First-principles data

| formula | symmetry | system | method | κ_l,avg (HSE06, T = 300 K) [W m-1 K-1] | smallest principal value of the HSE06 BTE lattice thermal conductivity tensor at 300 K [W m-1 K-1] | lattice thermal conductivity anisotropy ratio κ_max/κ_min at 300 K (BTE, HSE06) | mean relative phonon linewidth at 300 K (BTE, HSE06) [%] | HSE06 BTE fraction of phonon thermal conductivity arising from intermode tunneling at 300 K [%] |
|---|---|---|---|---|---|---|---|---|
| rhombohedral ordered Hg0.5Zn0.5Se0.5S0.5 | R3m, rhombohedral | temperature: 300 | Boltzmann equation in the hybrid HSE06 | 1.6 | 1.34 | 1.26 | 5.80 | 5.00 |